Computed values

r²SCAN run on hexagonal RbSnIO6 [P6_322] finished: rms atomic displacement of rubidium per Cartesian direction at 298 K = 0.133 Å, rms atomic displacement of tin per Cartesian direction at 298 K = 0.087 Å, rms atomic displacement of iodine per Cartesian direction at 298 K = 0.081 Å, rms atomic displacement of oxygen per Cartesian direction at 298 K = 0.104 Å
r2SCAN+rVV10 run on orthorhombic Ga5As3Se3 [Pmm2] finished: rms atomic displacement of gallium per Cartesian direction at 298 K = 0.100 Å, rms atomic displacement of arsenic per Cartesian direction at 298 K = 0.091 Å, rms atomic displacement of selenium per Cartesian direction at 298 K = 0.106 Å
r²SCAN run on tetragonal CuGa2AsS2 [I-4m2] finished: rms atomic displacement of copper per Cartesian direction at 298 K = 0.122 Å, rms atomic displacement of gallium per Cartesian direction at 298 K = 0.094 Å, rms atomic displacement of arsenic per Cartesian direction at 298 K = 0.088 Å, rms atomic displacement of sulfur per Cartesian direction at 298 K = 0.090 Å
r2SCAN+rVV10 run on orthorhombic SO2 [Aea2] finished: rms atomic displacement of sulfur per Cartesian direction at 298 K = 0.188 Å, rms atomic displacement of oxygen per Cartesian direction at 298 K = 0.218 Å
r2SCAN+rVV10 run on rhombohedral ZnInAsSe [R3m] finished: rms atomic displacement of zinc per Cartesian direction at 298 K = 0.123 Å, rms atomic displacement of indium per Cartesian direction at 298 K = 0.118 Å, rms atomic displacement of arsenic per Cartesian direction at 298 K = 0.111 Å, rms atomic displacement of selenium per Cartesian direction at 298 K = 0.105 Å
r²SCAN run on orthorhombic LaV3O9 (lanthanum vanadium oxide) [C222_1] finished: rms atomic displacement of lanthanum per Cartesian direction at 298 K = 0.094 Å, rms atomic displacement of vanadium per Cartesian direction at 298 K = 0.113 Å, rms atomic displacement of oxygen per Cartesian direction at 298 K = 0.161 Å
r²SCAN run on monoclinic Na2Ti6O13 (sodium titanium oxide) [C2/m] finished: rms atomic displacement of sodium per Cartesian direction at 298 K = 0.213 Å, rms atomic displacement of titanium per Cartesian direction at 298 K = 0.068 Å, rms atomic displacement of oxygen per Cartesian direction at 298 K = 0.090 Å
r2SCAN+rVV10 run on tetragonal AgAl3As2Te2 [P-4m2] finished: rms atomic displacement of silver per Cartesian direction at 298 K = 0.179 Å, rms atomic displacement of aluminum per Cartesian direction at 298 K = 0.105 Å, rms atomic displacement of arsenic per Cartesian direction at 298 K = 0.097 Å, rms atomic displacement of tellurium per Cartesian direction at 298 K = 0.122 Å
r²SCAN run on orthorhombic Zn4MnSe4S [Imm2] finished: rms atomic displacement of zinc per Cartesian direction at 298 K = 0.115 Å, rms atomic displacement of manganese per Cartesian direction at 298 K = 0.114 Å, rms atomic displacement of selenium per Cartesian direction at 298 K = 0.100 Å, rms atomic displacement of sulfur per Cartesian direction at 298 K = 0.103 Å